First-principles data

[r2SCAN+rVV10] F-43m ZnS(110) on Fd-3m Si(110) (remark: this method missed its lab check): CBO (ZnS − Si) = 0.56 eV
[r2SCAN+rVV10] R-3m LiRhO2(0001) on P-4m2 Si3Ge(210) [diamond structure (310)]: ideal work of separation = 0.96 J/m², shortest interfacial contact distance = 1.73 Å, interface dipole (ID) = -2.93 eV
[r2SCAN] LaS on BAs(001): interfacial energy γ = 0.47 J/m²
[r2SCAN+rVV10] Fd-3m TiW(111) [bcc (111)] on R3m InGaZnO4(11-20): shortest interfacial contact distance = 1.87 Å, interface dipole (ID) = -0.78 eV
[r2SCAN with HSE06 band edges] TiAl on AlAs(001) (remark: this method failed a lab check: a barrier's change between two contacts on one III–V crystal; this method failed a lab check: a barrier's change between two nitrides or other such compounds on Si or Ge): Schottky barrier Φn = 0.57 eV, Schottky barrier Φp = 1.42 eV
[r2SCAN with HSE06 band edges] V2Ga5 on 4H-SiC(000-1) (remark: this method failed its lab check): Schottky barrier Φn = 1.89 eV, Schottky barrier Φp = 1.25 eV
[r2SCAN with HSE06 band edges] Y2In on Si(001) (remark: this method failed its lab check): Schottky barrier Φn = 0.08 eV, Schottky barrier Φp = 1.04 eV
[r2SCAN] Zn0.9Al0.1O1.05 on 4H-SiC (remark: a learned potential made the glass): insulator density = 5.150 g/cm^3, ε∞ of the gate dielectric = 3.885
[r2SCAN+rVV10] orthorhombic Pt2Ge3(100)/tetragonal NaMgAs(101) interface: shortest interfacial contact distance = 2.49 Å, interface dipole (ID) = 1.98 eV
[r2SCAN with HSE06 band edges] LaPt2 on O-terminated diamond(001) (remark: this method failed its lab check): Schottky barrier Φn = 4.60 eV, Schottky barrier Φp = 0.69 eV
[r2SCAN+rVV10 with HSE06 band edges] orthorhombic ZrPtGe(001) on top of cubic SrZrO3(100) (remark: this method failed a lab check: a barrier's change between two metals on one substrate): Schottky barrier Φn = 1.87 eV, Schottky barrier Φp = 2.98 eV
[HSE06] film of chalcopyrite MgGeP2(110) on tetragonal CuAlSe2(110), fit 3 (remark: this method missed its lab check): VBO (MgGeP2 − CuAlSe2) = -0.21 eV, CBO (MgGeP2 − CuAlSe2) = -0.44 eV
[r2SCAN+rVV10] Nowotny–Juza LiZnN(110)/cubic ScNiBi(110) interface: ideal work of separation = 1.68 J/m², shortest interfacial contact distance = 1.98 Å, interface dipole (ID) = -0.84 eV
[r2SCAN with HSE06 band edges] RuAl on GaN(0001) (remark: this method failed its lab check): Schottky barrier Φn = 1.26 eV, Schottky barrier Φp = 1.89 eV
[r2SCAN+rVV10] orthorhombic MoO3(100)/cubic C(110) interface: shortest interfacial contact distance = 1.39 Å
[r2SCAN+rVV10] Nb(100)–h-BN monolayer interface: unrelaxed W_sep = 1.073 J/m², vertical separation dz at the interface = 2.433 Å, work function Φ of the contact = 3.688 eV, vacuum level change (sheet-covered minus bare surface) = -0.718 eV
[r2SCAN+rVV10] orthorhombic ZrPtGe(100)/cubic ZnSe(100) interface: shortest interfacial contact distance = 2.77 Å, interface dipole (ID) = -0.32 eV
[r2SCAN] ScB2 on BeTe(001): interfacial energy γ = 0.76 J/m²
[r2SCAN+rVV10 with HSE06 band edges] face-centered cubic Rh(111) on top of orthorhombic SrCaGe(001) (remark: this method failed a lab check: a barrier's change between two metals on one substrate): Schottky barrier Φn = 0.66 eV, Schottky barrier Φp = 0.20 eV
[HSE06] TiGe2(010)/Ge(001), Cl interstitial at the interface, 1.24×10¹⁴ per cm² (remark: another sort of site lies lower; an idealized interface; the same calculation in r2SCAN failed its lab check): n-type Schottky barrier height = 0.54 eV, φB,p = 0.21 eV
[r2SCAN] HfSiO4–crystalline TaW interface (remark: a learned potential made the glass): work function of the metal surface exposed by separating the interface = 4.806 eV, rigid work of separation = 2.296 J/m²
[r2SCAN+rVV10 with HSE06 band edges] Pt3Sn(111) on BN(0001) (layered boron nitride structure): Schottky barrier Φn = 3.76 eV
[r2SCAN+rVV10 with HSE06 band edges] Bi(01-12)–MoSe2 monolayer interface (remark: this method failed a lab check: a barrier's change between two contacts, against spectra): Schottky barrier Φn = 0.531 eV, Schottky barrier Φp = 1.274 eV
[r2SCAN+rVV10] hexagonal Tm(10-10)/orthorhombic GeS(100) interface: shortest interfacial contact distance = 2.65 Å, interface dipole (ID) = -0.22 eV
[r2SCAN+rVV10 with HSE06 band edges] film of tetragonal AlInAs2(100) [zincblende (110)] on stannite-type Cu2CdGeTe4(001): VBO (AlInAs2 − Cu2CdGeTe4) = -0.66 eV, CBO (AlInAs2 − Cu2CdGeTe4) = 0.21 eV
[r2SCAN+rVV10] Fm-3m K2Se(110) on I4/mmm SrO2(001): ideal work of separation = 0.35 J/m², shortest interfacial contact distance = 2.63 Å, interface dipole (ID) = -0.11 eV
[HSE06 + SOC] junction between AlxGa1−xSb (x = 0.4375) and In0.375Al0.625P0.1875Sb0.8125 on GaSb(001): CBO (In0.375Al0.625P0.1875Sb0.8125 − Al0.4375Ga0.5625Sb) = 0.048 eV, VBO (Al0.4375Ga0.5625Sb − In0.375Al0.625P0.1875Sb0.8125) = 0.160 eV, calculated bandgap of Al0.4375Ga0.5625Sb = 1.120 eV, calculated bandgap of In0.375Al0.625P0.1875Sb0.8125 = 1.327 eV
[r2SCAN+rVV10] Pm-3m TiTc(100) on P42/mnm GeO2(100): shortest interfacial contact distance = 1.82 Å, interface dipole (ID) = -2.45 eV
[r2SCAN] CaAu5 on GaAs(001): interfacial energy γ = 0.40 J/m²
[r2SCAN with HSE06's opening] amorphous SiO2/predominantly crystalline HfO2 with an oxide layer of 50% gadolinium and 50% samarium (remark: a learned potential made the glass; 4f levels left out): calculated slab Eg = 4.927 eV
[r2SCAN with HSE06 band edges] HfSiO4–Ta3Cu interface (remark: a learned potential made the glass; doubtful): Schottky barrier Φp = 4.72 eV
[r2SCAN] TiSi on AlAs(001): interfacial energy γ = 0.94 J/m²